Simulation summary

PBEsol predicts that Bi replacing Mg (BiMg) in AlB2-type MgB$_2$ in P6/mmm (12.5% Bi) has a density of electronic states g(E) within roughly 0.4 eV on either side of the Fermi level of 0.218 states/eV per atom.
MACE-MPA-0 (machine-learned potential) gives Zr6CN4O in C2 a mean atomic volume of 12 Å3/atom.
PET-OMat-S (machine-learned potential) predicts that Pd$_4$NiPt$_4$ in I4/mmm has a formation energy from the elements of 0.0 eV per atom.
HISS gives the (100) surface of Mg6CuZn in I4/mmm (8.8 Å film) (remark: doubtful: it includes the strain energy of another functional's geometry) a surface formation energy of 0.8 J m⁻².
HSE06 gives Hf substituting for Ni in L12 Ni3Fe in Pm-3m (1 in 24) a density of electronic states g(E) within roughly 0.4 eV on either side of the Fermi level of 0.256 states/eV per atom, an electron spin polarization in an energy window around E$_F$ of -8.40 % and a largest on-site spin moment of 3.479 μB.
CAM-B3LYP predicts that Fr$_4$AuCl$_3$ in Cmmm has a theoretical largest gap near E$_F$ of 6.249 eV and a theoretical energy of the lowest unoccupied state relative to the highest occupied state of 6.249 eV.
HSE06 gives Pb replacing In (PbIn) in SrLa$_2$InN in P2/m (1 in 6) a density of electronic states g(E) within roughly 0.4 eV on either side of the Fermi level of 0.302 states/eV per atom.
r2SCAN predicts that Ti$_2$NbAl$_5$ in I4/mmm has a formation energy from the elements of -0.4 eV per atom.
r2SCAN+SOC gives ordered Ta$_{0.125}$Nb$_{0.875}$(100) in I4/mmm (6.9 Å film) a work function Φ of 4.7 eV.
HSE06 predicts that Au$_2$Sn$_3$(0001) in P6$_3$/mmc (13.1 Å film) (remark: doubtful) has a work function Φ of 4.1 eV.
r2SCAN+SOC predicts that LaGa$_4$Al in Cmcm has a density of electronic states g(E) within roughly 0.4 eV on either side of the Fermi level of 0.409 states/eV per atom.
Stillinger-Weber (force field) predicts that ordered Cd$_{0.8}$Hg$_{0.2}$S$_{0.8}$Te$_{0.2}$ in Imm2 has a K$_0$ of 58 GPa.
r2SCAN predicts that Au replacing Ca (AuCa) in post-titanite CaGe$_2$O$_5$ (1 in 4) has a substitution energy of 9.2 eV.
r2SCAN+rVV10 predicts that a neutral O interstitial (O$_{i}$) in SrRuIrO$_6$ in P312 (27-atom cell) (remark: doubtful) has a theoretical largest gap near E$_F$ of 0.287 eV and a theoretical energy of the lowest unoccupied state relative to the highest occupied state of 0.287 eV.
HSE06+D3(BJ) gives Zr$_3$PTe$_{14}$ in P1 (far pair) (remark: doubtful: it includes the strain energy of another functional's geometry) a binding energy E$_b$ of the defect pair (negative for attraction) of -0.026 eV.
r2SCAN+rVV10 predicts that Al replacing Zn (AlZn) (site 1 of 2) in Mg$_3$CdZn$_2$O$_6$ in Pmm2 (1 in 8) (remark: doubtful: it includes the strain energy of another functional's geometry) has a substitution energy of -3.3 eV.
PET-MAD-S 1.6 (machine-learned potential) gives BaTeS$_2$ in P4mm a mean atomic volume of 29 Å3/atom.
HSE06 predicts that the (100) surface of Li3NbO4 in I4/mmm (6.1 Å film) has a theoretical band gap of 3.3 eV.
MACE-MPA-0 (machine-learned potential) predicts that Zn$_4$Hf$_3$SnO$_{12}$ in P$\bar{1}$ has a G$_H$ of 83.00 GPa, an E$_{Hill}$ of 214.7 GPa, a largest normal-mode wavenumber at the simulation cell's Brillouin-zone center of 733.0 cm-1, a Hill-averaged Poisson ratio of 0.294, an isotropic aggregate V$_P$ of 5.966 km/s and a S-wave velocity of the polycrystalline material of 3.225 km/s.
HSE06 predicts that Na$_2$AlF$_5$ in C2/m has a theoretical band gap of 8.7 eV.
HSE06 gives Pt substituting for Li in LiNbO2 in P63/mmc (1 in 8) a theoretical largest gap near E$_F$ of 1.954 eV and a theoretical energy of the lowest unoccupied state relative to the highest occupied state of 0.000 eV.
r2SCAN+D3(BJ) predicts that Mg$_2$VI$_6$ in P$\bar{3}$1m has a theoretical largest gap near E$_F$ of 2.337 eV and a theoretical energy of the lowest unoccupied state relative to the highest occupied state of 2.337 eV.
LDA (VWN) predicts that a sheet of Sn4Se3S5 has a theoretical band gap of 0.9 eV.
r2SCAN-L gives Ti$_6$MnIn$_2$ in P$\bar{6}$2m a density of electronic states g(E) within roughly 0.4 eV on either side of the Fermi level of 1.131 states/eV per atom.
LDA gives N substituting for Se (next to 1 Sb and 2 Y) in K2YSbSe4 in P2/m (1 in 16) (remark: doubtful: the cells may differ in a second way, such as a distortion that only some of them made, so their differences needn't come from the stated change) a theoretical largest gap near E$_F$ of 1.442 eV.
r2SCAN+rVV10 gives Se replacing Br (SeBr) (site 1 of 2) in ordered LiBr$_{0.5}$I$_{0.5}$ in Cm (1 in 12) a cell spin magnetic moment of 1 μB and a largest on-site spin moment of 0.559 μB.
MS0 gives KRh$_2$As$_2$ in I4/mmm (remark: doubtful: it includes the strain energy of another functional's geometry) a formation energy from the elements of -0.7 eV per atom.
LDA gives Mo$_2$Zn in P$\bar{3}$m1 (remark: doubtful: it includes the strain energy of another functional's geometry) a formation energy from the elements of 0.1 eV per atom.
N12-SX predicts that a freestanding sheet of CuGeO$_3$ has a conduction band minimum below the vacuum level of 4.5 eV.
r2SCAN gives a neutral vacant As site (VAs) (next to 1 Ga and 3 In) in In$_6$GaP$_4$As$_3$ in Cm (42-atom cell, from the pure elements) a defect formation energy of 2.7 eV.
PBEsol predicts that Cu replacing Co (CuCo) (site 2 of 2) in Co$_3$NiAl$_4$ in P4/mmm (1 in 12) has a lattice constant a of 2.821 Å, a cell length c of 11.54 Å, a ⟨d⟩ from the doped site to its 8 NNs of 2.490 Å and a relative change in volume per atom of 0.802 %.
HSE06 gives a (100)-oriented film of K$_2$CaBr$_4$ (about 12 Å thick (on the ordered crystal's own axes), with I for the outermost Br) a theoretical band gap of 5.0 eV.